DFT results

Q: What does transition-state theory on HSE06-D3(BJ)//r²SCAN+rVV10 give for the reaction O-H* + MoO2Cl2 → O-MoO2Cl* + HCl at a full inhibitor layer of tris(dimethylamino)(methyl)silane (bound by SiMe(NMe2)3 + H* → SiC5H15N2* + C2H7N; 1.4 per nm²) on amorphous SiO2 with 4.1 OH per nm² (1.45 nm² cell, gas at 10 Pa) (remark: not checked against measurements; one patch of a glass that a learned potential made; the slab has a lower form; with estimated vibrations)?
A: The log10 of the net rate per site in s⁻¹ at 250 °C, ignoring competing reactions is -1.0, the log10 of the net rate per site in s⁻¹ at 400 °C, ignoring competing reactions is -1.1 and the log10 of the net rate per site in s⁻¹ at 550 °C, ignoring competing reactions is -1.1.

Q: What does transition-state theory on ωB97M-V//r²SCAN+rVV10 give for the reaction O-H* + Ru(EtCp)(dmpd) → O-Ru(dmpd)* + EtCpH (Ru(EtCp)(dmpd) = (2,4-dimethylpentadienyl)(ethylcyclopentadienyl)ruthenium) on β-Si3N4(0001) with 6.0 × 10¹⁴ cm⁻² OH and 6.0 × 10¹⁴ cm⁻² NH (1.50 nm² surface unit cell, gas-phase pressure of 10 Pa) (remark: r2SCAN+rVV10 missed its lab check on sticking probabilities; the slab has a lower form; with estimated vibrations)?
A: The log10 of the net rate per site in s⁻¹ at 150 °C, ignoring competing reactions is -19.2, the log10 of the net rate per site in s⁻¹ at 250 °C, ignoring competing reactions is -15.5, the log10 of the net rate per site in s⁻¹ at 350 °C, ignoring competing reactions is -13.0 and the log10 of the net rate per site in s⁻¹ at 450 °C, ignoring competing reactions is -11.2.